First-principles data

An F atom (in C4F3; bonded to C; F-C 1.33 Å) of reacted hexafluorobutadiene (split into 3 × F (on La) and C4F3 (on La and O)) on La$_{2}$O$_{3}$(0001) (hexagonal phase, clean surface) (surface coverage 0.83 nm⁻²) was studied in r2SCAN ΔSCF on r2SCAN+rVV10 geometries (remark: not checked against measurements; other products may be lower), where its initial-state part of the F 1s shift (relative to F bonded to C in gaseous C4F6, F-C 1.31 Å) equals -0.71 eV.